the gas-phase dissociation RhF⁺ → Rh + F⁺ was studied in ωB97M-V//ωB97X-D3(BJ) (remark: not checked against measurements; unsure, as CCSD(T) disagrees; a ground state's spin is unsure; an atom's spin-orbit lowering may be too small), where its ΔE_diss(0 K) equals 12.49 eV. Within ωB97M-V//ωB97X-D3(BJ), loss of Br⁻ from gaseous BiBr⁻ leaving a neutral Bi atom (remark: not checked against measurements) is found to have a ΔE_diss(0 K) of 1.16 eV. removal of one neutral hydrogen atom from CHF2Cl⁺ in vacuum to leave CF2Cl⁺ was studied in ωB97M-V//ωB97X-D3(BJ) (remark: not checked against measurements; may be wrong, to judge by measurements), where its ΔE_diss(0 K) equals 0.82 eV. the reaction InH2(NiPr2)⁺(g) → InH2⁺(g) + NiPr2(g) was studied in ωB97M-V//ωB97X-D3(BJ) (remark: not checked against measurements), where its ΔE_diss(0 K) equals 2.36 eV. the gas-phase dissociation tBuSH⁺ → tBu + SH⁺ (parent molecule: tert-butanethiol) was studied in ωB97M-V//ωB97X-D3(BJ) (remark: not checked against measurements), where its ΔE_diss(0 K) equals 4.51 eV. Within ωB97M-V//ωB97X-D3(BJ), the gas-phase dissociation Hf(CF3)(OMe)3⁻ → Hf(CF3)(OMe)2 + OCH3⁻ (remark: not checked against measurements; the ion is at best metastable; a dipole-bound anion wouldn't show in this basis) is found to have a ΔE_diss(0 K) of 3.97 eV. Within ωB97M-V//ωB97X-D3(BJ), gas-phase fragmentation of the RuOF4⁻ anion to F⁻ and neutral RuOF3 (remark: not checked against measurements; a ground state's spin is unsure) is found to have a ΔE_diss(0 K) of 3.94 eV. the gas-phase dissociation GaH2Cl⁻ → GaH2⁻ + Cl was studied in ωB97M-V//ωB97X-D3(BJ) (remark: not checked against measurements), where its ΔE_diss(0 K) equals 4.07 eV. the gas-phase dissociation BEtCl2⁺ → BCl2⁺ + C2H5 was studied in ωB97M-V//ωB97X-D3(BJ) (remark: not checked against measurements), where its ΔE_diss(0 K) equals 1.35 eV. Within ωB97M-V//ωB97X-D3(BJ), the gas-phase dissociation CHBr3⁺ (rearranged) → CBr3 + H⁺ (remark: not checked against measurements) is found to have a ΔE_diss(0 K) of 7.33 eV. the PF2 + Br⁺ dissociation channel of isolated PF2Br⁺ was studied in ωB97M-V//ωB97X-D3(BJ) (remark: not checked against measurements), where its ΔE_diss(0 K) equals 4.23 eV. Within ωB97M-V//ωB97X-D3(BJ), loss of H⁻ from gaseous BaH⁻ leaving a neutral Ba atom (remark: not checked against measurements) is found to have a ΔE_diss(0 K) of 2.00 eV.